[r2SCAN meta-GGA] GeO4Po [I41/amd]: bulk modulus = 167 GPa